Computed values

* ErNaO₂ (C2/c), point defect Tm_Na, site multiplicity 4, Wyckoff letter e, coordinates 0 0.82 0.25: r2SCAN with HSE06 band edges (remark: further charges may be stable) number of unpaired electrons outside 4f shells in charge state +2 0.00, number of unpaired electrons outside 4f shells in charge state +1 1